| Compound | Method | Remark | Vibrational thermal conductivity κ_vib (300 K) [W/(m K)] |
|---|---|---|---|
| amorphous Fe0.76Hf0.16Cr0.08 | r2SCAN meta-GGA | a learned potential made the glass; this method failed its lab check | 0.61 |
| amorphous Fe0.78P0.22 | r2SCAN meta-GGA | a learned potential made the glass; this method failed its lab check | 0.88 |